First-principles data

DFT (r2SCAN) gives La1 Rh1 Sb1 (No. 62) an unscreened Drude plasma energy of 3.02 eV, a lowest bare plasma energy over all polarisations of 2.69 eV, an energy of the lowest-lying plasmon of 14.07 eV, a solar absorptivity of the opaque material of 54 %, a fraction of daylight transmitted by a 10-nm-thick film of 31 % and a hyperbolic spectral bandwidth Δ(ħω) of 0.00 eV.

DFT (r2SCAN) gives Co1 Ru1 Sc1 Ti1 (No. 216) a λ at the reflectance dip of 700 nm and a dip reflectivity R_dip of 50 %.

r2SCAN+U predicts that cubic double perovskite strontium nickel tungstate has a mean Ni spin moment together with the spin it induces in its surroundings of 2 Bohr magnetons.

DFT (r2SCAN) predicts that Mg1 Pd5 Y4 (No. 123) has an optical dielectric constant (real part, 633 nm) of -5.9 and an Im(ε) at 633 nm of 8.3.